Computed values

* GaAl2N3 (Cm), +1.2% biaxial strain in the (001) plane: DFT (PBE) reciprocal of the direction-averaged inverse hole effective mass 0.673 m_e, strain energy 3.544 meV atom⁻¹, average in-plane stress (tensile positive) 4.231 GPa